- NiCu (space group P-6m2): PBEsol c-axis resistivity scaling figure of merit (ρ_0λ) 10.57 10⁻¹⁶ Ω m²
- hexagonal close-packed yttrium: PBE c-axis resistivity scaling figure of merit (ρ_0λ) 6.337 10⁻¹⁶ Ω m²
- LaRu2As2 (space group I4/mmm): PBEsol c-axis resistivity scaling figure of merit (ρ_0λ) 9.626 10⁻¹⁶ Ω m²
- lanthanum ruthenium silicide (LaRu2Si2) (space group I4/mmm): PBEsol c-axis resistivity scaling figure of merit (ρ_0λ) 9.041 10⁻¹⁶ Ω m²
- intermetallic AgCuIn2 (space group P3m1): PBEsol c-axis resistivity scaling figure of merit (ρ_0λ) 10.35 10⁻¹⁶ Ω m²
- nickel cobalt silicide (NiCo2Si3) (space group P4/mmm): PBEsol c-axis resistivity scaling figure of merit (ρ_0λ) 14.78 10⁻¹⁶ Ω m²
- beryllium (space group P6_3/mmc): PBEsol c-axis resistivity scaling figure of merit (ρ_0λ) 25.36 10⁻¹⁶ Ω m²
- TaMoS3Te (space group P3m1): PBE+D3(BJ) c-axis resistivity scaling figure of merit (ρ_0λ) 7655 10⁻¹⁶ Ω m²
- hexagonal close-packed calcium metal, starting from the Cmcm structure: PBEsol c-axis resistivity scaling figure of merit (ρ_0λ) 15.83 10⁻¹⁶ Ω m², ΔE vs. FCC -1.53 meV per atom
- barium ruthenium phosphide (BaRu2P2) (space group I4/mmm), in the unit cell of BaFe2P2: PBEsol c-axis resistivity scaling figure of merit (ρ_0λ) 44.45 10⁻¹⁶ Ω m²
- hcp Cd (space group P63/mmc): PBE c-axis resistivity scaling figure of merit (ρ_0λ) 12.35 10⁻¹⁶ Ω m²
- NbW2CN2 (space group P3m1): PBEsol c-axis resistivity scaling figure of merit (ρ_0λ) 15.61 10⁻¹⁶ Ω m²